Computed values

L12 Pt3Ga by GGA-PBEsol → DOS at the Fermi level 0.654 states/eV per atom, mean Fermi speed 3.450 10⁵ m/s, polycrystalline shear modulus in the Voigt-Reuss-Hill approximation 94.49 GPa, polycrystalline Young's modulus (Hill) 251.8 GPa, second-order elastic constant C11 347.4 GPa, second-order elastic constant C12 201.6 GPa
Sr2HfPbO6 (C2/m), in the Sr2HfRuO6 lattice by GGA-PBE → calculated direct band gap 2.889 eV
cubic perovskite CsHgF3 (Pm-3m), +2.4% biaxial strain in the (001) plane, other dimensions held by RPBE → ⟨σ∥⟩ (tension positive) 1.841 GPa
TaSe2, ultrathin sheet, -0.75% uniaxial strain along the shortest lattice vector by GGA-PBE → work function 5.4 eV